DFT results

Within DFT (r2SCAN), orthorhombic Ni3S8V2 (Pbam) is found to have a distance between the nearest nickel and sulfur atoms of 2.17 angstrom and a distance between the nearest vanadium and sulfur atoms of 2.29 angstrom.
Within DFT (r2SCAN), tetragonal AlNb5P2 (I4/mcm) is found to have a distance between the nearest niobium and phosphorus atoms of 2.54 angstrom and a distance between the nearest niobium and aluminum atoms of 2.79 angstrom.
KAcTe4 (P4/nbm) was studied in r2SCAN+rVV10, where its shortest Te–Te distance equals 2.79 angstrom, its distance between the nearest actinium and tellurium atoms equals 3.42 angstrom and its distance between the nearest potassium and tellurium atoms equals 3.63 angstrom.
tetragonal AgAuCuZn (I-4m2) was studied in DFT (r2SCAN), where its distance between the nearest silver and zinc atoms equals 2.71 angstrom, its distance between the nearest copper and silver atoms equals 2.71 angstrom and its distance between the nearest copper and gold atoms equals 2.71 angstrom.
Within r2SCAN+rVV10, rhombohedral BrPSrYb (R3m) is found to have a distance between the nearest ytterbium and phosphorus atoms of 2.80 angstrom, a distance between the nearest strontium and phosphorus atoms of 2.97 angstrom and a distance between the nearest ytterbium and bromine atoms of 3.15 angstrom.
tetragonal Cr4Mo (I4/m) was studied in DFT (r2SCAN), where its shortest Cr–Cr distance equals 2.59 angstrom and its distance between the nearest molybdenum and chromium atoms equals 2.59 angstrom.
Within r2SCAN+U+rVV10, MnI2·2H2O (C2/m) is found to have a distance between the nearest oxygen and hydrogen atoms of 0.97 angstrom, a distance between the nearest manganese and oxygen atoms of 2.11 angstrom and a distance between the nearest hydrogen and iodine atoms of 2.59 angstrom.
orthorhombic BaCrO4 (barium chromate) (Cmcm) was studied in DFT (r2SCAN), where its distance between the nearest chromium and oxygen atoms equals 1.64 angstrom and its distance between the nearest barium and oxygen atoms equals 2.70 angstrom.
Within DFT (r2SCAN), La3CuN3 (P4/mmm) is found to have a distance between the nearest copper and nitrogen atoms of 1.87 angstrom and a distance between the nearest lanthanum and nitrogen atoms of 2.49 angstrom.
Within r2SCAN+rVV10, tetragonal C12H36Br2P4Tc (I-42m) is found to have a distance between the nearest carbon and hydrogen atoms of 1.09 angstrom, a distance between the nearest carbon and phosphorus atoms of 1.83 angstrom, a distance between the nearest technetium and phosphorus atoms of 2.41 angstrom and a distance between the nearest technetium and bromine atoms of 2.62 angstrom.
tetragonal Cr3IrV4 (P4/mmm) was studied in DFT (r2SCAN), where its distance between the nearest vanadium and chromium atoms equals 2.54 angstrom and its distance between the nearest vanadium and iridium atoms equals 2.58 angstrom.
Cu2AgAu3 (P4/mmm) was studied in DFT (r2SCAN), where its distance between the nearest copper and gold atoms equals 2.68 angstrom and its shortest Ag–Ag distance equals 2.88 angstrom.
CeLuO3 (Pnma) was studied in r2SCAN+U, where its distance between the nearest lutetium and oxygen atoms equals 2.20 angstrom and its distance between the nearest cerium and oxygen atoms equals 2.33 angstrom.
tetragonal Ag3AlBa2In4 (P-4m2) was studied in DFT (r2SCAN), where its distance between the nearest silver and indium atoms equals 2.82 angstrom, its distance between the nearest indium and aluminum atoms equals 2.82 angstrom and its distance between the nearest barium and silver atoms equals 3.63 angstrom.
triclinic Cu5KO13V3 (P-1) was studied in r2SCAN+U, where its distance between the nearest vanadium and oxygen atoms equals 1.66 angstrom, its distance between the nearest copper and oxygen atoms equals 1.89 angstrom and its distance between the nearest potassium and oxygen atoms equals 2.76 angstrom.
LiAlH4 (I41/a) was studied in r2SCAN+rVV10, where its distance between the nearest aluminum and hydrogen atoms equals 1.64 angstrom and its distance between the nearest lithium and hydrogen atoms equals 2.04 angstrom.
ZrPd7 (Fm-3m) was studied in DFT (r2SCAN), where its shortest Pd–Pd distance equals 2.80 angstrom and its distance between the nearest zirconium and palladium atoms equals 2.80 angstrom.
monoclinic Fe2Ni2Pd2Pt (C2/m) was studied in DFT (r2SCAN), where its distance between the nearest iron and nickel atoms equals 2.45 angstrom, its distance between the nearest nickel and palladium atoms equals 2.58 angstrom and its distance between the nearest iron and platinum atoms equals 2.64 angstrom.
tetragonal SiTa4Zn (I422) was studied in DFT (r2SCAN), where its distance between the nearest zinc and silicon atoms equals 2.51 angstrom and its distance between the nearest tantalum and silicon atoms equals 2.66 angstrom.
tetragonal BeIn2Se4 (I-4) was studied in r2SCAN+rVV10, where its distance between the nearest beryllium and selenium atoms equals 2.26 angstrom and its distance between the nearest indium and selenium atoms equals 2.60 angstrom.
Within DFT (r2SCAN), tetragonal Ge4Ni3PtY2 (P-4m2) is found to have a distance between the nearest nickel and germanium atoms of 2.31 angstrom, a distance between the nearest platinum and germanium atoms of 2.49 angstrom and a distance between the nearest yttrium and germanium atoms of 3.08 angstrom.
Within r2SCAN+rVV10, C13H13NOS (Pc) is found to have a distance between the nearest hydrogen and oxygen atoms of 1.01 angstrom, a distance between the nearest hydrogen and nitrogen atoms of 1.02 angstrom, a distance between the nearest carbon and hydrogen atoms of 1.08 angstrom, a distance between the nearest carbon and oxygen atoms of 1.36 angstrom, a shortest C–C distance of 1.39 angstrom and a distance between the nearest carbon and sulfur atoms of 1.77 angstrom.
Within DFT (r2SCAN), tetragonal AuBa2GeRh (P4/nmm) is found to have a distance between the nearest rhodium and germanium atoms of 2.50 angstrom and a distance between the nearest barium and gold atoms of 3.14 angstrom.
Within DFT (r2SCAN), trigonal Ge9Pd25 (P-3) is found to have a distance between the nearest palladium and germanium atoms of 2.45 angstrom and a shortest Pd–Pd distance of 2.67 angstrom.